Calculated properties

adsorbate-free Al(111), surface Al atom (bonded to 8 Al, and to F of the adsorbate; 0.1 Å above the adsorbate-free surface's top heavy atom) beside the adsorbed product of the step WF5* → WF4* + F* (earlier: WF6 dissociates at its bond to F), coverage 0.91 per nm²; r2SCAN ΔSCF on r2SCAN+rVV10 geometries (remark: its lab check passed, but had no case like this; not fully relaxed in its magnetic state; may be in another magnetic state; the product may have lower forms); Al 2p3/2 BE (vs. EF, one-point calibration to experiment): 73.01 eV; EB(Al 2p3/2) − EB(substrate Al 2p3/2): 0.36 eV; ΔBE_initial(Al 2p3/2) vs. substrate peak: 0.34 eV; Al 2p3/2 XPS shift due to final-state effects, measured from the substrate's own peak: 0.02 eV
hydroxylated α-Al2O3(0001) slab carrying 15.3 bridging OH groups per square nanometer of surface, Al atom (in C2H6AlO; bonded to O and C, and to 2 O of the surface) of the adsorbed product of the step O-AlMe2* + H2O2 → O-AlMe(OMe)* + H2O (earlier: AlMe3 monomer binds at O-H and loses Me as CH4), coverage 0.73 per nm²; HSE06 ΔSCF on r2SCAN+rVV10 geometries (remark: its lab check passed, but had no case like this; its calibration, in a metal, may not carry over; the product may have lower forms); Al 2p3/2 binding energy (referenced to the vacuum level of the adsorbate-free surface, calibrated to one measured line): 77.43 eV